Simulation summary

bare Ru(0001) versus methylated amorphous SiO₂ (SiOCH model) with 2.8 Si-CH₃ per nm² and 1.4 OH per nm², initial uptake of (1-ethyl-1,4-cyclohexadiene)(ethylbenzene)ruthenium after the inhibitor butylphosphonic acid (100 Pa; a layer with a one-molecule gap in each cell wherever it stays, which leaves SiOCH with none), at 10 Pa precursor by transition-state theory on optB88-vdW//r2SCAN+rVV10 (no better than guessing on published processes) (remark: r2SCAN+rVV10 missed its lab check on sticking probabilities; first steps on ideal surfaces, not a film's selectivity; one patch of a glass that a learned potential made; the limits are for a further step that takes 1 s or no time; the slab may have a lower form; this approach missed its lab check on selectivity; uptake on Ru(0001) may be too low; uptake on SiOCH may be too low) => lower bound on log10(r_uptake on Ru(0001) / r_uptake on SiOCH) at 150 °C -38.4, lower bound on log10(r_uptake on Ru(0001) / r_uptake on SiOCH) at 250 °C -30.7, upper limit of the common logarithm of the uptake rate on Ru(0001) divided by that on SiOCH, 150 °C -36.5, upper limit of the common logarithm of the uptake rate on Ru(0001) divided by that on SiOCH, 250 °C -26.5